Computed values

Ga3Nd (space group Pm-3m, cubic), -1.6% equibiaxial strain in (001)
functional: DFT-PBEsol
net magnetic moment μ: 0.00 μB/atom

Cd5Mg5S2Se8 (space group Cm, monoclinic)
functional: PET-MAD-S 1.6 (machine-learned potential)
B_0: 50 GPa